DFT results

K8SnPbI12 in P2/m by PBE0 (remark: doubtful: it includes the strain energy of another functional's geometry) => excess enthalpy over a mechanical mixture of Pbam K4PbI6 and Pbam K4SnI6 -0.092 meV atom⁻¹